1. Ag$_{2}$CuF$_{4}$ (No. 65): r2SCAN shifted to the HSE06 gap direct absorption edge (α = 1 μm⁻¹) 3.38 eV, calculated energy difference ΔE (absorption onset minus band gap) 0.62 eV, direct absorption edge (α = 10 μm⁻¹) 4.19 eV, direct optical absorption coefficient α at λ = 589 nm 0.00 per μm, η$_{max}$ of an ideal 0.5 μm thick solar cell (direct transitions only) 1.7 %